First-principles data

A neutral Cd antisite on the Mg site (CdMg) (site 2 of 2) in monoclinic Mg2CdZn3S6 in Cm, no. 8 (relative to the pure elements, supercell of 24 atoms) was studied in r2SCAN+SOC, where its formation energy E_f equals 1.77 eV. Within PET-OMAD-S (machine-learned potential), a neutral vacancy on the Ag sublattice (VAg) (site 4 of 5) in trigonal Ag5In3 in P3m1, no. 156 (supercell of 32 atoms, under silver-rich conditions) is found to have a formation energy E_f of 0.69 eV. A neutral Si vacancy in VSi2 in I4/mmm (27-atom cell, V-rich) was studied in r2SCAN meta-GGA, where its formation energy E_f equals 2.38 eV. Within PET-MAD-S 1.6 (machine-learned potential), a neutral vacancy on the Te sublattice (VTe) (next to 6 Pb) in rhombohedral Pb3SnSe2Te2 in R3m, no. 160 (relative to the pure elements, supercell of 32 atoms) is found to have a formation energy E_f of 2.23 eV. A neutral vacancy on the Hf sublattice (VHf) in tetragonal MgHf4N5 in I4/m, no. 87 (relative to the pure elements, supercell of 30 atoms) was studied in SG4 (remark: doubtful: it includes the strain energy of another functional's geometry), where its formation energy E_f equals 3.63 eV. Within GGA-PBEsol, a neutral vacancy on the O sublattice (v_O) (next to 1 V) in orthorhombic Sr4MoVO8 in Cmmm, no. 65 (relative to the pure elements, supercell of 28 atoms) (remark: doubtful) is found to have a formation energy E_f of 5.29 eV. A neutral vacancy on the Y sublattice (VY) (site 1 of 2) in tetragonal LaY4Al5 in P4/mmm, no. 123 (relative to the pure elements, supercell of 40 atoms) was studied in HSE06 hybrid DFT (remark: doubtful: it includes the strain energy of another functional's geometry), where its formation energy E_f equals 1.83 eV. Within SevenNet-l3i5 (machine-learned potential), a neutral vacancy on the O sublattice (VO) (next to 1 In and 2 Ta) in orthorhombic indium orthotantalate in Cmmm, no. 65 (relative to the pure elements, supercell of 24 atoms) is found to have a formation energy E_f of 4.68 eV. A neutral vacancy on the Cd sublattice (VCd) in orthorhombic ordered Cd0.5Hg0.25Zn0.25Se in Amm2, no. 38 (relative to the pure elements, supercell of 32 atoms) was studied in HSE06 hybrid DFT (remark: doubtful: it includes the strain energy of another functional's geometry), where its formation energy E_f equals 4.02 eV. Within PET-OMat-S (machine-learned potential), a neutral Zn vacancy in ZnInGeN3 in P21 (36-atom cell, from the pure elements) is found to have a formation energy E_f of 4.51 eV. Within MACE-MPA-0 (machine-learned potential), a neutral vacancy on the Hf sublattice (VHf) in tetragonal HfNbO4 in P-421m, no. 113 (relative to the pure elements, supercell of 24 atoms) is found to have a formation energy E_f of 4.35 eV. A neutral vacancy on the Ge sublattice (VGe) (site 5 of 9) in monoclinic SnGe9Si2 in Cm, no. 8 (relative to the pure elements, supercell of 36 atoms) was studied in DFT-LDA (remark: doubtful: it includes the strain energy of another functional's geometry), where its formation energy E_f equals 2.92 eV. A neutral vacancy on the S sublattice (VS) in orthorhombic ordered SnS0.5Se1.5 in Pmn21, no. 31 (relative to the pure elements, supercell of 24 atoms) was studied in PET-MAD-S 1.6+D3(BJ) (machine-learned potential), where its formation energy E_f equals 1.88 eV. A neutral S antisite on the Se site (SSe) (site 2 of 5) in trigonal In4Ga2Se5S in P3m1, no. 156 (relative to the pure elements, supercell of 36 atoms) was studied in r2SCAN+D3(BJ), where its formation energy E_f equals -0.25 eV. Within MS-PBEl, a neutral vacancy on the La sublattice (VLa) in trigonal LaAl2C2 in P-3m1, no. 164 (relative to the pure elements, supercell of 30 atoms) (remark: doubtful: it includes the strain energy of another functional's geometry) is found to have a formation energy E_f of 2.63 eV. Within MS-PBEl, a neutral V-on-Mn antisite in Mn2V2O7 in P-1 (66-atom cell, from the pure elements) (remark: doubtful: it includes the strain energy of another functional's geometry) is found to have a formation energy E_f of -1.10 eV. A neutral Pb-on-Sn antisite in Pb2CdSnSe4 in R-3m (32-atom cell, from the pure elements) was studied in r2SCAN+SOC (remark: doubtful: it includes the strain energy of another functional's geometry), where its formation energy E_f equals -0.31 eV. Within HSE06 hybrid DFT, a neutral Pt vacancy in MgPtNiAl in F-43m (32-atom cell, from the pure elements) (remark: doubtful: it includes the strain energy of another functional's geometry) is found to have a formation energy E_f of 1.91 eV. Within r2SCAN+D4, a neutral vacancy on the H sublattice (VH) in cubic perovskite caesium calcium hydride (relative to the pure elements, supercell of 40 atoms) (remark: doubtful: it includes the strain energy of another functional's geometry) is found to have a formation energy E_f of 1.40 eV. Within GGA-PBEsol, a neutral Lu vacancy in Lu2Ge2O7 in C2/m (33-atom cell, from the pure elements) is found to have a formation energy E_f of 14.67 eV. A neutral interstitial Cu atom (Cu_i) in rhombohedral ordered Ga0.25Al0.75P0.5As0.5 in R3m, no. 160 (relative to the pure elements, supercell of 32 atoms) was studied in optPBE-vdW (remark: doubtful: it includes the strain energy of another functional's geometry), where its formation energy E_f equals 2.26 eV. Within GGA-PBEsol, a neutral Ti vacancy (site 3 of 4) in Ti8CN3 in P-4m2 (24-atom cell, from the pure elements) is found to have a formation energy E_f of 4.87 eV. Within DFT-LDA, a neutral vanadium antisite on the Se site in monoclinic V5Se2S2 in C2/m, no. 12 (relative to the pure elements, supercell of 27 atoms) (remark: doubtful: it includes the strain energy of another functional's geometry) is found to have a formation energy E_f of 3.65 eV. A neutral Ti vacancy (site 1 of 2) in Ti4TaNb3C8 in C2/m (48-atom cell, from the pure elements) was studied in GGA-PBEsol, where its formation energy E_f equals 6.96 eV. Within GGA-PBEsol, a neutral Sb antisite on the In site (SbIn) (site 6 of 6) in triclinic In6GaSb7 in P1, no. 1 (relative to the pure elements, supercell of 28 atoms) (remark: doubtful) is found to have a formation energy E_f of 1.35 eV. Within r2SCAN meta-GGA, a neutral vacancy on the Se sublattice (v_Se) (site 1 of 5) in a sheet of ordered VSnS1.5Se2.5 (relative to the pure elements, supercell of 36 atoms) is found to have a formation energy E_f of -1.17 eV. A neutral vacancy on the Li sublattice (VLi) in rhombohedral LiGaMn2O6 in R3, no. 146 (relative to the pure elements, supercell of 40 atoms) was studied in r2SCAN meta-GGA, where its formation energy E_f equals 5.36 eV. A neutral vacancy on the Pd sublattice (VPd) (12-fold site) in tetragonal YPd5Sn in P4/mmm, no. 123 (relative to the pure elements, supercell of 28 atoms) was studied in r2SCAN meta-GGA, where its formation energy E_f equals 1.77 eV. Within SOGGA, a neutral Al antisite on the Ga site (AlGa) (site 5 of 5) in monoclinic Ga5AlAs3Sb3 in Pm, no. 6 (relative to the pure elements, supercell of 24 atoms) (remark: doubtful: it includes the strain energy of another functional's geometry) is found to have a formation energy E_f of -0.01 eV. Within r2SCAN+SOC, a neutral Te antisite on the Sb site (TeSb) in rhombohedral Y8SnSb3Te4 in R-3m, no. 166 (relative to the pure elements, supercell of 32 atoms) (remark: doubtful: it includes the strain energy of another functional's geometry) is found to have a formation energy E_f of -0.15 eV. A neutral vacancy on the Mg sublattice (VMg) in tetragonal MgIr2O6 in P42/mnm, no. 136 (relative to the pure elements, supercell of 36 atoms) was studied in GGA-PBEsol, where its formation energy E_f equals 6.59 eV. A neutral interstitial H atom (H_i) in monoclinic CaGe3S4 in Pm, no. 6 (relative to the pure elements, supercell of 32 atoms) was studied in r2SCAN+rVV10 (remark: doubtful: it includes the strain energy of another functional's geometry), where its formation energy E_f equals 1.10 eV.